Simulation summary

1. SF6/InP(110), clean surface, coverage 0.68 per nm², intact: r²SCAN+rVV10 (remark: at best metastable, as a reacted form is lower in r2SCAN+rVV10) closest nonbonded contact between adsorbate F and surface In 2.78 angstrom, largest-magnitude change in S-F bond length on adsorption (signed) 0.026 angstrom